DFT results

Within DFT-r2SCAN, an O atom (neighbours Ga at 1.88 Å (which has 4 O), In at 2.18 Å (6 O), In at 2.26 Å (5 O), In at 2.29 Å (5 O); 2.72 Å from the defect) at an O vacancy (charge 0; the missing O was bonded to 2 In and 2 Zn; nearest metals Zn at 1.5 Å, Zn at 1.9 Å, In at 1.9 Å, In at 2.4 Å and Ga at 3.5 Å) in a-InGaZnO$_4$ (cooling rate 270 K/ps) (remark: such values missed their lab check; a learned potential made the glass) is found to have a quadrupole coupling C_Q of ¹⁷O of 2.94 MHz and a field-gradient asymmetry η of 0.54.